Calculated properties

MACE-MPA-0 (machine-learned potential) predicts that AgB4Ge (Pmmm) (remark: without LO-TO splitting) has a highest Γ-point phonon frequency of 519 1/cm.